DFT results

[r²SCAN] zinc-blende gallium antimonide, Na interstitial migration, path: the lowest for long-range travel, charge +1 (remark: not checked against measurements): migration barrier at a hydrostatic volumetric strain of -1.5% = 0.962 eV, migration barrier at a hydrostatic volumetric strain of +1.5% = 0.900 eV, migration energy at -2% biaxial strain in the (001) plane for the most favorable orientation = 0.974 eV, migration energy at +2% biaxial strain in the (001) plane for the most favorable orientation = 0.879 eV, migration energy at -1% strain under uniaxial stress along [110], most favorable orientation = 0.920 eV, migration energy at +1% strain under uniaxial stress along [110], most favorable orientation = 0.898 eV
[DD-r²SCAN] β-silicon nitride, pair made of Hf at the Si position and B at the Si position, global-minimum configuration found for each charge state (remark: not checked against measurements): relaxation volume in charge state -1 with the Fermi level at the valence band maximum = 5.0 Å^3, relaxation volume for q = -1, EF at the CBM = 2.7 Å^3, dE_f/dε_∥ ((001) biaxial strain, tension positive, charge state -1, EF = E_VBM) = -86 meV/%, strain derivative of the defect formation energy for uniaxial stress along [100] (tensile strain positive), charge state -1, EF at the VBM, minimum over defect orientations = -114 meV/%, strain coefficient of the formation energy (tension positive) for uniaxial loading along [100] with free lateral relaxation, most positive over orientations, charge -1, Fermi level at EV = 26 meV/%
[PBEsol on r²SCAN+rVV10 geometries] isolated slab with 8 metal-atom layers built from bulk ferroelectric Pca21 Hf₀.₅Zr₀.₅O₂ in the (111) orientation, polarization along c, alternating Hf and Zr planes, 4 O per 45 Å² cell on each surface replaced by 2 F each (remark: not checked against measurements): vacuum level (VL) offset of the +P face with respect to the −P face = -1.74 eV
[r²SCAN+rVV10//rev-vdW-DF2] acac dissociation from adsorbed Ir(acac)(CO)₂ into Ir(CO)₂* + acac* on Zn-precovered Ir(111) (15.5 Zn/nm²), 1.61 nm² cell, acac: acetylacetonate (remark: the same calculation in rev-vdW-DF2 missed its lab check on clean surfaces' barriers; DFT didn't follow the whole path; it binds differently on the clean surface): TS energy shift, covered minus clean surface, gas-referenced = 1.78 eV
[transition-state theory with Eckart tunneling on r²SCAN-D4//ωB97X-D3(BJ)] bimolecular gas-phase exchange AlH(CH₃)₂ + BBr₃ → AlH(CH₃)Br + BBr₂CH₃ (remark: not checked against measurements; overstated, as the saddle lies below the reactants): log10 rate constant (cm3 molecule-1 s-1, 100 °C, high-P limit) = -15.8, log10 rate constant (cm3 molecule-1 s-1, 200 °C, high-P limit) = -15.6, log10 rate constant (cm3 molecule-1 s-1, 300 °C, high-P limit) = -15.4, log10 rate constant (cm3 molecule-1 s-1, 400 °C, high-P limit) = -15.3
[LDA] GaN, layered hexagonal, buckling suppressed by constraint, cation-site dopants Be (4.17%) and Si (4.17%), stress-free, Ga₄₄Be₂Si₂N₄₈ SQS supercell, one configuration (remark: not checked against measurements): cell parameter a = 3.247 Å, c-axis lattice constant = 4.678 Å
[PBEsol] F at the Σ13(510)[001] symmetric tilt GB in bcc W, boundary loaded with 1.3 solute atoms per nm² (remark: the same calculation in r2SCAN missed its lab check): minimum segregation energy over all sites, relative to the most stable bulk W site (negative if bound) = -3.45 eV
[r²SCAN] trigonal Pd₂Al₃ (P-3m1), O at a vacancy of Pd near Pd on Al's site, in place of one Al atom on the 2d site (remark: not checked against measurements): formation energy relative to that of interstitial O next to a vacancy of Al, vacancy on the 2d Al site = -0.56 eV
[r²SCAN] amorphous In-Zn oxide (In:Zn = 1:3), Zn atom (bonded to 4 O; 3.74 Å from the defect) at an O vacancy with one H 3.0 Å away (charge -1; as H on metal; the missing O was bonded to 1 In and 3 Zn; the metals nearest to the vacant site are Zn at 1.4 Å, Zn at 1.5 Å, In at 2.1 Å, Zn at 2.5 Å and Zn at 3.2 Å) (remark: not checked against measurements; a learned potential made the glass; it may ionize in a larger cell; metals trap two of the electrons, and in HSE06 such forms are almost never as stable as charge +1; without the cell's charged background, about 0.2 eV higher per unit of positive charge; with the core hole its sign may differ): ΔEB(Zn 1s, initial state) with respect to the pristine-film Zn average = -0.13 eV, change in the atom's initial-state Zn 1s binding energy on introducing the defect = 0.03 eV
[r²SCAN] cubic zinc(II) sulfide, P in an interstitial position (remark: the spin is unsure; a lower state may be missing): m_loc(P), q = 0, PAW-sphere projection = 0.23 Bohr magnetons
[optB86b-vdW] a bilayer of HfSSe (Se-Hf-S from the bottom) on ZrS2 midway between AbC AbC and AbC BcA stacking, sites lettered from the bottom, anions in capitals, strained to a common lattice (remark: not checked against measurements; sensitive to the choice of valence shells): relative energy with respect to AbC AbC stacking = 28.26 meV per unit cell, interlayer gap Δz between the interfacial atomic planes = 3.138 Å
[HSE06] quartz (silicon dioxide) (P3₂21), Os at the Si position, charge +2, spin 1, about C2 symmetry, nucleus: Os with 4 O at 1.77 to 1.78 Å, part of the defect and with the most spin (remark: transition-metal guests' couplings missed their lab check; the ground state is unsure; the orbital term is left out, and may be large; the isotropic part lacks core polarization; in a test radical the isotropic part was over 25% off the all-electron value): ¹⁸⁹Os hyperfine anisotropy (A∥ − A_iso)/2 = -10.7 MHz